First-principles data

cubic ordered AlSb<sub>0.125</sub>As<sub>0.875</sub> [F-43m], S incorporated on the As sublattice (S<sub>As</sub>), an ordered alloy, on the 24g site with 4 Al neighbours at a mean 2.47 Å by hybrid DFT (HSE06) -> S–Al nearest-neighbour bond length for charge +1 2.45 Å, off-center displacement of S (charge state +1) 0.01 Å